compound & symmetry & theory & Ba-site Vzz [×10²¹ V/m²] & F-site Vzz [×10²¹ V/m²] & fluorine electric field gradient (EFG) asymmetry parameter \\
\hline
BaAg7F12 & Im-3 & r2SCAN & 0.00 & 6.60 & 0.97 \\